First-principles data

V2MoRu (Fm-3m) | r2SCAN | V 3d orbital occupancy per atom 3.8 | band center ε_3d − EF of occupied V states -2.48 eV | Mo 4d orbital occupancy per atom 5.4 | band center ε_4d − EF of occupied Mo states -2.65 eV | Ru 4d orbital occupancy per atom 7.2 | band center ε_4d − EF of occupied Ru states -3.43 eV
CuPtSr2P2 (P-6m2, hexagonal) | r2SCAN | Pt 5d orbital occupancy per atom 9.2 | band center ε_5d − EF of occupied Pt states -3.42 eV | Cu 3d orbital occupancy per atom 9.8 | band center ε_3d − EF of occupied Cu states -3.04 eV | P 3p orbital occupancy per atom 4.4 | band center ε_3p − EF of occupied P states -3.03 eV
Fe2ThSi2 (I4/mmm, tetragonal) | r2SCAN | Th 6d orbital occupancy per atom 3.0 | band center ε_6d − EF of occupied Th states -3.02 eV | Th 5f orbital occupancy per atom 0.5 | band center ε_5f − EF of occupied Th states -2.03 eV | Fe 3d orbital occupancy per atom 6.8 | band center ε_3d − EF of occupied Fe states -2.52 eV
Na3USe4 (Cmmm) | r²SCAN+rVV10 | U 6d orbital occupancy per atom 2.6 | U 5f orbital occupancy per atom 2.8 | U 5f-band center vs. VBM (occupied states) -0.64 eV | Se 4p orbital occupancy per atom 4.7 | Se 4p-band center vs. VBM (occupied states) -1.49 eV
Ni5CeB2 (Immm, orthorhombic) | r2SCAN | Ce 5d orbital occupancy per atom 2.7 | band center ε_5d − EF of occupied Ce states -3.20 eV | Ce 4f orbital occupancy per atom 1.0 | band center ε_4f − EF of occupied Ce states -1.20 eV | Ni 3d orbital occupancy per atom 8.8 | band center ε_3d − EF of occupied Ni states -2.37 eV
Ir4La2Ge3P (P-4m2, tetragonal) | r2SCAN | La 5d orbital occupancy per atom 2.2 | band center ε_5d − EF of occupied La states -3.04 eV | La 4f orbital occupancy per atom 0.2 | band center ε_4f − EF of occupied La states -2.06 eV | Ir 5d orbital occupancy per atom 8.0 | band center ε_5d − EF of occupied Ir states -3.10 eV
VO2F (Pnma, orthorhombic) | r²SCAN+rVV10 | V 3d orbital occupancy per atom 2.8 | V 3d-band center vs. VBM (occupied states) -3.33 eV | O 2p orbital occupancy per atom 4.7 | O 2p-band center vs. VBM (occupied states) -2.23 eV | F 2p orbital occupancy per atom 5.4 | F 2p-band center vs. VBM (occupied states) -2.94 eV
K3TbGe3O8(OH)2 (Pnma) | r2SCAN | Ge 4p orbital occupancy per atom 1.0 | Ge 4p-band center vs. VBM (occupied states) -3.37 eV | O 2p orbital occupancy per atom 5.0 | O 2p-band center vs. VBM (occupied states) -1.71 eV | H 1s orbital occupancy per atom 0.3 | H 1s-band center vs. VBM (occupied states) -5.61 eV
Rb10Te4S (I4/m) | r²SCAN+rVV10 | Rb 4p orbital occupancy per atom 6.0 | Rb 4p-band center vs. VBM (occupied states) -10.85 eV | Te 5s orbital occupancy per atom 1.8 | Te 5s-band center vs. VBM (occupied states) -8.59 eV | Te 5p orbital occupancy per atom 5.4 | Te 5p-band center vs. VBM (occupied states) -0.24 eV
HfU2Rb2Te6 (C2/m, monoclinic) | r²SCAN+rVV10 | Rb 4p orbital occupancy per atom 6.0 | band center ε_4p − EF of occupied Rb states -12.47 eV | U 6d orbital occupancy per atom 2.1 | U 5f orbital occupancy per atom 3.1 | band center ε_5f − EF of occupied U states -0.61 eV | Hf 5d orbital occupancy per atom 2.7
C14H13BrCl2N2O2PtS (P-1, triclinic) | r²SCAN+rVV10 | N 2p orbital occupancy per atom 3.6 | N 2p-band center vs. VBM (occupied states) -5.17 eV | H 1s orbital occupancy per atom 0.6 | H 1s-band center vs. VBM (occupied states) -5.94 eV | Pt 5d orbital occupancy per atom 8.6 | Pt 5d-band center vs. VBM (occupied states) -2.00 eV
InAu5Ca4 (P4/mmm, tetragonal) | r2SCAN | Au 5d orbital occupancy per atom 9.8 | band center ε_5d − EF of occupied Au states -4.66 eV | In 5s orbital occupancy per atom 1.5 | band center ε_5s − EF of occupied In states -5.07 eV | In 5p orbital occupancy per atom 2.2 | band center ε_5p − EF of occupied In states -3.64 eV
U3MgTl4Te8 (R-3m, rhombohedral) | r²SCAN+rVV10 | Tl 6s orbital occupancy per atom 1.9 | band center ε_6s − EF of occupied Tl states -5.39 eV | Tl 6p orbital occupancy per atom 1.0 | U 6d orbital occupancy per atom 2.2 | U 5f orbital occupancy per atom 3.1 | band center ε_5f − EF of occupied U states -0.68 eV
RbFeH4 (C2/m) | r2SCAN | Rb 4p orbital occupancy per atom 6.0 | Rb 4p-band center vs. VBM (occupied states) -12.34 eV | Fe 3d orbital occupancy per atom 7.0 | Fe 3d-band center vs. VBM (occupied states) -2.25 eV | H 1s orbital occupancy per atom 1.2 | H 1s-band center vs. VBM (occupied states) -4.94 eV
PtLaCa (P4/mmm, tetragonal) | r2SCAN | La 5d orbital occupancy per atom 2.3 | band center ε_5d − EF of occupied La states -2.36 eV | La 4f orbital occupancy per atom 0.2 | band center ε_4f − EF of occupied La states -2.56 eV | Pt 5d orbital occupancy per atom 9.1 | band center ε_5d − EF of occupied Pt states -3.63 eV
La2Au3GaGe4 (P-4m2) | r2SCAN | Ge 4p orbital occupancy per atom 2.9 | band center ε_4p − EF of occupied Ge states -3.77 eV